Calculated properties

ScTi2Sn (Cmcm)
functional: r²SCAN+rVV10
energy of formation: -0.4 eV/atom